Simulation summary

clean TiN(100) versus amorphous SiO2 with a surface OH density of 4.1 per nm², initial uptake of MoOF4 after the inhibitor bis(dimethylamino)dimethylsilane (100 Pa; a layer with a one-molecule gap in each cell wherever it stays), precursor at 10 Pa by transition-state theory on r2SCAN+rVV10 (no better than guessing on published processes) (remark: this method missed its lab check on sticking probabilities; first steps on ideal surfaces, not a film's selectivity; one patch of a glass that a learned potential made; the slab has a lower form; this approach missed its lab check on selectivity) -> decimal log of the ratio of uptake rates on TiN(100) and on SiO2 at 250 °C 4.6
H-covered Si(001)-2×1, strained by +1.5% in its plane, reaction Ge2H6(g) + H* → GeH3* + GeH4(g) (exchange with a surface group; the molecule's Ge atom gives one of its own H atoms to the leaving group, and takes the surface's) at a surface Si atom, 2.44 nm² cell by transition-state theory on HSE06-D3(BJ)//r2SCAN+rVV10 (remark: not checked against measurements) -> log10 of the rate constant in s⁻¹ from the adsorbed state at 800 °C 6.1, log10 of the rate constant in s⁻¹ from the adsorbed state at 1000 °C 7.3
the gas-phase reaction ScBr3 → ScBr2 + Br by PBE0-D3(BJ) (remark: not checked against measurements) -> bond dissociation enthalpy (BDE) at 298 K 422.6 kJ mol⁻¹, reaction entropy at 298 K and 1 bar 138 J/(mol K)
amorphous In-Zn oxide (In:Zn = 1:2), O atom (bonded to 3 In; to 3 In and 1 Zn without the defect; 3.87 Å from the defect) at an O vacancy (charge +2; the missing O was bonded to 4 In; nearest metals In at 2.1 Å, In at 2.2 Å, In at 2.4 Å, In at 2.8 Å and Zn at 3.0 Å) by r2SCAN (remark: such values missed their lab check; a learned potential made the glass; includes a lasting rearrangement of the glass) -> ¹⁷O C_Q 3.44 MHz, ηQ 0.60
ordered Hf0.5Zr0.5O2 (space group #7), Al substituting for Hf, polar orthorhombic phase, Hf and Zr in alternate (001) planes, charge +1, spin 1, about C1 symmetry, nucleus: O with 2 Zr at 2.04 to 2.16 Å and 1 Hf at 2.05 Å, 2.72 Å from the atom with the most spin by r2SCAN on HSE06 geometries (remark: a lower, rearranged state exists; in a test radical the isotropic part was over 25% off the all-electron value) -> a_iso(¹⁷O) -7.48 MHz, ¹⁷O anisotropic hfi parameter (A∥ − a)/2 -4.61 MHz
a-In–Ga–Zn–O with cation ratio In:Ga:Zn = 3:1:2, O atom (bonded to 2 In and 2 Zn; 3.14 Å from the defect) at interstitial H (charge -1; as a hydroxyl; nearest metals Ga at 2.4 Å, In at 2.6 Å, Zn at 2.7 Å, In at 2.7 Å and In at 2.9 Å) by LAK on r2SCAN geometries (remark: such values missed their lab check; a learned potential made the glass; metals trap two of the electrons, and in HSE06 such forms are almost never as stable as charge +1; includes a lasting rearrangement of the glass) -> ¹⁷O C_Q 1.17 MHz
SiO2 on the (0001) and (000-1) surfaces of 4H-SiC, C atom (bonded to 4 Si at 1.85 to 1.90 Å; 3.2 Å from the defect's centre; 1.4 Å into the 4H-SiC from the interface at the Si face (0001) of 4H-SiC) at Si on C's site (charge 0; 1.1 Å into the 4H-SiC from the interface at the Si face (0001) of 4H-SiC) in a stack by r2SCAN ΔSCF on HSE06 geometries (remark: atoms' shifts narrowly missed their lab check; one small model of the interface) -> C 1s XPS chemical shift from the mean binding energy in the defect-free 4H-SiC interior -0.07 eV
clean Ru(0001), Ge atom (in GeH; bonded to H, and to 3 Ru of the surface) of reacted GeH4 (split into GeH (on Ru) and 3 × H (on Ru)), coverage 0.99 per nm² by RPBE ΔSCF on r2SCAN+rVV10 geometries (remark: its lab check passed, but had no case like this; a 3p hole stands in for the 3d one; other products may be lower) -> Fermi-referenced Ge 3d5/2 XPS binding energy calibrated to a single measured peak 28.79 eV
second intermediate in the aqueous cleavage of the Si-Si bond of Si(SiH3)2(OH)-SiH3 (a cluster model of silicon) by F⁻, 6 further explicit waters, etchant at 1 mol/L, associative path; at this point: with the bond broken and a new group on the center by ωB97M-V/SMD//B3LYP-D4 -> IAO atomic charge at the Si centre 1.10 e, partial charge on the leaving silicon from intrinsic atomic orbital analysis -0.18 e, bond order (Wiberg) of the new Si–F linkage 0.59
Na + Te system (two neutral atoms in free space), lowest electronic state found, classical scattering by the repulsive part of the potential, Te striking Na at rest, by laboratory energy by scalar-relativistic r2SCAN (remark: not checked against measurements; the basis may hold a barely bound electron too tightly) -> Sn(E = 19651 eV) 2620 eV Å²
N2/Mo5Si3(110) (Si-terminated) by RPBE//rev-vdW-DF2 (remark: the same calculation in rev-vdW-DF2 missed its lab check) -> binding energy to the surface (negative if bound) -0.05 eV, formation energy referenced to gas-phase NH3 and H2 1.56 eV
germanium (space group #194), Te_Ge at the (0001) I3 (T2) stacking fault, charge 0, relative to its site in the bulk by r2SCAN (VASP) (remark: not checked against measurements; the charge may not stay on the guest; a lower structure may be missing) -> segregation energy in a hexagonally stacked layer 1.2 Å from the fault centre 0.121 eV, relative energy of the site with local cubic stacking at a distance of 2.1 Å from the middle of the fault 0.038 eV, relative energy of the site with local cubic stacking at a distance of 4.5 Å from the middle of the fault 0.045 eV, segregation energy in a hexagonally stacked layer 5.3 Å from the fault centre 0.177 eV, segregation energy in a hexagonally stacked layer 11.1 Å from the fault centre -0.001 eV
Σ19 [1-10] symmetric tilt grain boundary with (116) boundary planes in NiAl (CsCl structure) by RPBE (remark: not checked against measurements) -> work of separation 3.14 J/m^2
clean amorphous InGaZnO4 surface, surface O atom (bonded to Ga, and to C of the adsorbate; 0.4 Å above the adsorbate-free surface's top heavy atom) beside intact adsorbed CO2, coverage 0.86 per nm² by r2SCAN on r2SCAN+rVV10 geometries (remark: one small patch, and a learned potential made the glass; a bond of the surface opens) -> ground-state partial charge on O from Bader analysis -1.22 e, Bader charge on core-ionised O, counting the hole's positive charge -0.69 e
one Ni atom on a free-standing pristine PtS2 monolayer with the octahedral 1T structure by rev-vdW-DF2 on r2SCAN+rVV10 geometries (remark: not checked against measurements; may not be converged) -> out-of-plane migration barrier through the layer from the landing site 2.39 eV
pre-reaction complex of the gas-phase reaction MoOF4 + Si(NH2)(OSiH3)3 → Mo(OSi(OSiH3)3)(NH2)F4, singlet; second reactant: a molecular model of an amino group on oxide; surface modeled: silicon oxynitride by ωB97M-V//ωB97X-D3(BJ) (remark: not checked against measurements) -> H − H(separated reactants) at 298 K -52.5 kJ mol⁻¹
amorphous SiO2 film surface with an areal OH density of 4.1/nm², reaction EtSH → SEt* + H* (by S-H scission, opening one of the surface's Si-O bonds; EtSH = ethanethiol), 1.45 nm² cell, gas at 10 Pa by transition-state theory on rev-vdW-DF2//r2SCAN+rVV10 (remark: this method missed its lab check on sticking probabilities; a lower path may exist; one patch of a glass that a learned potential made; the slab has a lower form; with estimated vibrations) -> log10 of the first-order rate constant for reaction of the adsorbed species, in s⁻¹, at 250 °C -5.1
the aqueous cleavage of the Si-C bond of Si(OH)3-CH2NH2 (a cluster model of a low-k film, as made or after a plasma) by water, 3 further explicit waters, in pure water, associative path by ωB97M-V/SMD//B3LYP-D4 (remark: this method missed its lab check) -> ΔG‡(25 °C, largest rise from reactants or any earlier minimum) 100.8 kJ mol⁻¹, log10 k (Eyring, per bond, k in s⁻¹, 25 °C, pure water) -4.9
surface reaction Al(CH3)2(ads) + WOCl4(ads) → Al(CH3)2Cl(ads) + WOCl3(ads) on W(110) by r2SCAN+rVV10//rev-vdW-DF2 (remark: the same calculation in rev-vdW-DF2 missed its lab check; the saddle is only one stage's, and another may be higher; the barrier may be too low, as DFT didn't follow the whole path; DFT didn't follow the whole path; the top lies below the separated reactants or products) -> energy barrier measured from the isolated adsorbed reactants -0.03 eV
the reaction 2 Co(EtCp)2(g) + 1/2 Si2Cl6(g) → Co2Si(s) + 23/6 cyclo[C(CHCH3)CHCHCHCH](g) + 7/12 C2H4(g) + 3 HCl(g) by rev-vdW-DF2 (remark: this method missed its lab check, putting depositions too far uphill) -> E_elec(products) − E_elec(reactants) 4.87 eV, free energy change of the reaction at 200 °C, 1 bar of each gas 0.67 eV, free energy change of the reaction at 300 °C, 1 bar of each gas -0.10 eV, free energy change of the reaction at 400 °C, 1 bar of each gas -0.86 eV
1,2,4-triazole adsorbed on amorphous Al2O3 with 7.2 OH per nm², coverage 0.90 per nm², intact by r2SCAN+rVV10 (remark: one small patch, and a learned potential made the glass; the surface is metastable, as it has a lower form) -> distortion energy of the surface on adsorption 0.67 eV, deformation energy of the adsorbate 0.08 eV, interaction energy between the deformed adsorbate and the deformed surface -2.30 eV, ΔEc,nl on adsorption (nonlocal dispersion term) -0.25 eV
a Si vacancy with added 3 H near the interface of HfO2/SiO2 on Si0.75Ge0.25(001) strained to Si, 3.1 Å into the Si0.75Ge0.25 from interface 1, the upper (001) face of Si0.75Ge0.25 against SiO2 by HISS (remark: one site in one model; the defect moves or rebonds away from this site; an unsure charge correction; not checked against measurements) -> binding energy (positive if bound) relative to 3 free H atoms (Fermi level at the VBM of Si0.75Ge0.25) 8.77 eV, binding energy (positive if bound) relative to 3 free H atoms (Fermi level at mid-gap of Si0.75Ge0.25) 6.35 eV, binding energy (positive if bound) relative to 3 free H atoms (Fermi level at the CBM of Si0.75Ge0.25) 4.20 eV
Be on Sn's site in free-standing monolayer 1T-SnS2 by rev-vdW-DF2 (remark: one charge is never the lowest in HSE06 (negative U); such values missed their lab check) -> (1-/0) CTL above the VBM 2.02 eV, (1-/0) CTL below the CBM -0.54 eV, charge-state transition energy E(0/-1) on the absolute vacuum scale -4.92 eV, (2-/1-) CTL above the VBM 1.56 eV, (2-/1-) CTL below the CBM -0.08 eV, charge-state transition energy E(-1/-2) on the absolute vacuum scale -5.38 eV
beta-ZrF4 (-111), reaction Zr(CH3)3* + F* + Al(CH3)3(g) → Zr(CH3)4* + AlF(CH3)2(g) at a top Zr atom (originally bonded to 6 F), 1.80 nm² cell by HSE06-D3(BJ)//r2SCAN+rVV10 (remark: not checked against measurements) -> reaction energy of the ligand's uptake 1.51 eV